Calculated properties

Heusler TiCo$_2$Si, (1 1 0) surface plane, slab: large / r2SCAN / r²SCAN adsorption energy of H: -0.93 eV / r²SCAN adsorption energy of N: -1.85 eV / r2SCAN-calculated ΔΔE_ads(H − N): 0.92 eV
Bi$_8$Pd$_3$Rh (R-3), (10-11) surface plane, slab: large / r2SCAN / r²SCAN adsorption energy of H: -0.01 eV / ΔE$_{ads}$(CO) at the r²SCAN level: -1.12 eV / r2SCAN adsorption energy of H relative to that of CO: 1.11 eV
HfTiC2 (R-3m), (10-14) surface / r2SCAN / r²SCAN adsorption energy of H: -0.63 eV / ΔE$_{ads}$(NH$_2$) at the r²SCAN level: 0.00 eV / r2SCAN adsorption energy of H relative to that of NH$_2$: -0.63 eV
Ga$_5$ZnNi$_6$ (P-6m2), (0001) surface plane / r2SCAN / r²SCAN adsorption energy of H: -0.83 eV / r²SCAN adsorption energy of Cl: -1.45 eV / r2SCAN-calculated ΔΔE_ads(H − Cl): 0.62 eV
Cu$_5$Rb$_2$Te$_5$ (Cmcm), (0 1 0) surface plane, slab: large / r2SCAN / r²SCAN adsorption energy of H: 0.63 eV
Tl$_{15}$Au$_{31}$NiGeAs$_4$P$_{28}$ (Pm), (0 0 1) surface plane / r2SCAN / r²SCAN adsorption energy of H: 0.01 eV / ΔE$_{ads}$(CO) at the r²SCAN level: -0.94 eV / r2SCAN adsorption energy of H relative to that of CO: 0.95 eV
Ga$_2$ZnCu$_3$Ni$_8$Ge$_5$ (P1) / r2SCAN / r²SCAN adsorption energy of H: -0.64 eV
rock-salt ZrN (Fm-3m), (100) surface, slab: large / r2SCAN / r²SCAN adsorption energy of H: -0.28 eV